Computed values

| formula | space group | case | functional | remark | ⁹¹Zr dipolar hyperfine term T (A∥ = a_iso + 2T) [MHz] |
|---|---|---|---|---|---|
| HZO | Pc | (Va_O + Y_Zr) complex, polar orthorhombic phase, Hf and Zr in alternate (001) planes, charge +2, spin 1/2, on the O site with 1 Hf and 2 Zr at a mean 2.11 Å, about C1 symmetry, nucleus: Zr with 7 O at 2.02 to 2.27 Å, 3.07 Å from the atom with the most spin | DD-PBE0 on HSE06 geometries | the isotropic part lacks core polarization | -0.30 |
| monoclinic ZrO2 | P21/c | La on Zr's site next to interstitial H, charge -1, spin 1/2, about C1 symmetry, nucleus: Zr with 7 O at 2.09 to 2.27 Å, 3.32 Å from the atom with the most spin | PBEsol on HSE06 geometries | hardly checked against measurements for such a metal; this charge is never the stable one; the orbital term is left out, and may be large; the isotropic part lacks core polarization | -5.44 |